Sn2Ge3 in Cm, In substituting for Sn (next to 1 Ge and 3 Sn), 12.5% In
functional: DFT-LDA
density of states within about 0.4 eV of the Fermi level: 0.139 states/eV per atom

tetragonal WSi<sub>2</sub>, substitutional Mo on the W site, sublattice concentration 1/9
functional: GGA-PBE
substitution energy: -0.48 eV

wurtzite AlAs in P63mc, (10-10) surface, 7.0 Å film
functional: DFT-LDA
electron affinity: 4.03 eV
experimental value: AlAs (zincblende, F-43m): electron affinity 3.5 eV (298 K)

WSSe, 2D sheet
functional: r²SCAN
remark: doubtful
electron affinity: 3.46 eV

GaAl<sub>2</sub>NP<sub>2</sub> in #156, substitutional Ge on the Ga site, sublattice concentration 1/4
functional: GGA-PBEsol
remark: doubtful
net spin moment of the cell: 0.109 μB
largest spin moment on one atom: 0.019 μB

NiCo<sub>4</sub>Fe<sub>2</sub>(100) surface in #12, 9.9 Å thick film
functional: PET-OMat-S (machine-learned potential)
surface energy: 2.58 J/m2

alpha-MgCl2 in R-3m, sheet, 2 layers
functional: PET-OMAD-S+D3(BJ) (machine-learned potential)
cleavage energy: 0.29 J/m2

MgBr<sub>2</sub> in #12
functional: PBE+D3(BJ)
static dielectric constant: 6.2